First-principles data

At the r2SCAN level, a neutral vacancy on the Se sublattice (4-fold site) in potassium copper selenide KCu$_3$Se$_2$ (space group C2/m, #12) (periodic cell with 36 atoms) shows a mean outward shift of the defect site's first shell of neighbours of -0.310 Å and a largest shift of a host atom of 0.944 Å.